Computed values

Q: What does r2SCAN+rVV10 give for a free-standing (112) slab of tetragonal (P42/nmc) HfO2 with 8 cation layers (Miller indices refer to a 3.6 × 3.6 × 5.2 Å cell, 1 O per 36 Å² cell on each surface replaced by 2 Cl each) (remark: not checked against measurements; it may have no barrier to the lower form; only metastable)?
A: The diagonal component of the surface stress tensor along the 5.04 Å cell edge (tension positive) is -1.64 N/m, the tension-positive surface stress at right angles to the cell's 5.04 Å side is 1.89 N/m and the surface shear stress magnitude along the 5.04 Å cell vector is 0.65 N/m.